First-principles data

compound	space group	system	theory	change in volume [%]
Cd<sub>2</sub>CaSb<sub>2</sub>	P-3m1	at 6 GPa	r²SCAN	-10.20
ordered Sc<sub>0.4</sub>In<sub>0.2</sub>Al<sub>0.4</sub>N	R-3m	at 8 GPa	r²SCAN	-3.244
ordered In<sub>0.2</sub>Ga<sub>0.8</sub>P<sub>0.4</sub>As<sub>0.6</sub>	R3m	at 3 GPa	HSE06	-3.671
Al3PSb2	P3m1	at 3 GPa	PBEsol	-4.380
V4MoAl	P4/mmm	at 4 GPa	r²SCAN	-2.034
CdBeO<sub>2</sub>	I-42d	at 12 GPa	r²SCAN	-7.209
Cd<sub>2</sub>OS	P3m1	at 1 GPa	r²SCAN	-1.276
PbCdSeTe	P3m1	at 4.5 GPa	r2SCAN+D3(BJ)	-12.23
ordered LaRuGe<sub>0.5</sub>Si<sub>0.5</sub>	P4mm	at 6 GPa	r²SCAN	-6.830
ordered Cd<sub>0.25</sub>Zn<sub>0.75</sub>S<sub>0.75</sub>Te<sub>0.25</sub>	P3m1	at 0.5 GPa	HSE06	-0.801
ordered In<sub>0.25</sub>Ga<sub>0.25</sub>Al<sub>0.5</sub>N	P-42m	at 2.5 GPa	r²SCAN	-1.275
ordered In<sub>0.25</sub>Ga<sub>0.25</sub>Al<sub>0.5</sub>Sb	P-4m2	at 1 GPa	r²SCAN	-1.815